Calculations on ordered Si<sub>0.75</sub>Sn<sub>0.25</sub> [P-4m2, #115] ((001) biaxial strain, ε = +1.6%) with PBE (remark: without LO-TO splitting) yield a top optical phonon of 429 cm-1.
With EAM (force field), we obtain for Co1 Cu8 Ni3 [Pm-3m, #221] ((110) biaxial strain, ε = -1.2%) an energy relative to the unstrained cell of -2.563 meV/atom and a mean in-plane stress, positive in tension of 1.658 GPa.